Computed values

r²SCAN run on Sc3CuO6 [Ia-3] finished: bulk modulus = 173 GPa
r²SCAN run on Ca2C [P42/mnm] finished: formation energy = 0.23 eV per atom